First-principles data

rev-vdW-DF2//r²SCAN+rVV10 predicts that an inhibitor layer of p-toluidine (bound by toluidine + OH* → C7H8N* + H2O) on amorphous HfO₂ surface bearing 6.7 OH groups per nm² (lateral cell area: 1.19 nm²) (remark: r2SCAN+rVV10 missed its lab check on layers' densities and losses; one patch of a glass that a learned potential made; the full layer is unfavourable at 200 °C and 100 Pa) has a θ_sat, until sites run out or further molecules gain over 0.5 eV less than the first of 4.2 molecules per nm².